First-principles data

porous organosilicate glass (SiCOH) with two methyl groups to three Si (modelled as Si27C18O45H54), one NH3 molecule
functional: PBE0-D3(BJ) on r²SCAN+rVV10 geometries
remark: not checked against measurements; the glass is a bond-switching model
insertion energy at the most favorable site (from the gas phase, negative when bound, median across 5 cells): -0.38 eV

non-crystalline SiBCN with 8 atom % H (represented by Si<sub>28</sub>B<sub>24</sub>N<sub>54</sub>C<sub>8</sub>H<sub>10</sub>), one HF molecule
functional: r²SCAN+rVV10
remark: not checked against measurements; the glass is a bond-switching model; for the intact gas, which may also react with the glass
insertion energy at the most favorable site (from the gas phase, negative when bound, median across 5 cells): -0.78 eV
energy of solution from the free gas into the most stable site, zero-point energy included (negative if bound, median of 5 simulation cells): -0.72 eV

MgSiO<sub>3</sub> glass, one H2 molecule
functional: r²SCAN on r²SCAN+rVV10 geometries
remark: not checked against measurements; a learned potential made the glass
insertion energy at the most favorable site (from the gas phase, negative when bound, median across 5 cells): -0.02 eV

hydrogenated amorphous carbon (a-C:H) with 36% H (modelled as C96H54), one He atom
functional: r²SCAN+rVV10
remark: not checked against measurements; the glass is a bond-switching model
insertion energy at the most favorable site (from the gas phase, negative when bound, median across 5 cells): -0.04 eV
energy of solution from the free gas into the most stable site, zero-point energy included (negative if bound, median of 5 simulation cells): -0.02 eV

amorphous SiO<sub>2</sub> containing one OH for every six silicon atoms (simulated as Si<sub>36</sub>O<sub>75</sub>H<sub>6</sub>), one Kr atom
functional: rev-vdW-DF2 on r²SCAN+rVV10 geometries
remark: not checked against measurements; the glass is a bond-switching model
insertion energy at the most favorable site (from the gas phase, negative when bound, median across 5 cells): -0.27 eV

amorphous SiO2 of ordinary density, built by bond switching, one CH4 molecule
functional: rev-vdW-DF2 on r²SCAN+rVV10 geometries
remark: not checked against measurements; the glass is a bond-switching model
insertion energy at the most favorable site (from the gas phase, negative when bound, median across 5 cells): -0.26 eV

AlN glass, one N2 molecule
functional: PBE0-D3(BJ) on r²SCAN+rVV10 geometries
remark: not checked against measurements; a learned potential made the glass; for the intact gas, which may also react with the glass; in some cells the gas is partly an ion, which semilocal DFT favours
insertion energy at the most favorable site (from the gas phase, negative when bound, median across 5 cells): 2.70 eV

Nb<sub>2</sub>O<sub>5</sub> glass, one Ar atom
functional: rev-vdW-DF2 on r²SCAN+rVV10 geometries
remark: not checked against measurements; a learned potential made the glass
insertion energy at the most favorable site (from the gas phase, negative when bound, median across 5 cells): 0.18 eV

hydrogenated amorphous silicon (a-Si:H) containing 10% hydrogen (H<sub>12</sub>Si<sub>108</sub> supercell), one triplet O2 molecule
functional: rev-vdW-DF2 on r²SCAN+rVV10 geometries
remark: not checked against measurements; a learned potential made the glass; the search can miss sites where the gas takes an electron or reacts; for the intact gas, which may also react with the glass; in some cells the gas is partly an ion, which semilocal DFT favours, or some of the gas's spin passes to the glass, or another electronic state may be lower
insertion energy at the most favorable site (from the gas phase, negative when bound, median across 5 cells): -0.24 eV

carbon-doped oxide (SiCOH) with one CH3 per Si (amorphous Si<sub>22</sub>C<sub>22</sub>O<sub>33</sub>H<sub>66</sub> model), one CO2 molecule
functional: r²SCAN on r²SCAN+rVV10 geometries
remark: not checked against measurements; the glass is a bond-switching model
insertion energy at the most favorable site (from the gas phase, negative when bound, median across 5 cells): -0.12 eV

Si<sub>4</sub>O<sub>5</sub>N<sub>2</sub> glass, one H2 molecule
functional: r²SCAN+rVV10
remark: not checked against measurements; a learned potential made the glass
insertion energy at the most favorable site (from the gas phase, negative when bound, median across 5 cells): -0.13 eV
energy of solution from the free gas into the most stable site, zero-point energy included (negative if bound, median of 5 simulation cells): -0.06 eV

Zr<sub>2</sub>Al<sub>2</sub>O<sub>7</sub> glass, one H2O molecule
functional: r²SCAN+rVV10
remark: not checked against measurements; a learned potential made the glass; for the intact gas, which may also react with the glass
insertion energy at the most favorable site (from the gas phase, negative when bound, median across 5 cells): -0.69 eV
energy of solution from the free gas into the most stable site, zero-point energy included (negative if bound, median of 5 simulation cells): -0.56 eV